First-principles data

r²SCAN with spin-orbit coupling run on B1 Se1 Ta1 [R-3m] finished: E_inv (r2SCAN, negative for inverted bands) = 0.17 eV
r²SCAN with spin-orbit coupling run on S1 Sb3 Se2 [P-3m1] finished: E_inv (r2SCAN, negative for inverted bands) = -0.38 eV
r²SCAN with spin-orbit coupling run on Ag2 Hg1 Si1 Te4 [I-42m] finished: E_inv (r2SCAN, negative for inverted bands) = 0.15 eV
r²SCAN with spin-orbit coupling run on Ge1 In2 Te1 [I-42d] finished: E_inv (r2SCAN, negative for inverted bands) = 0.17 eV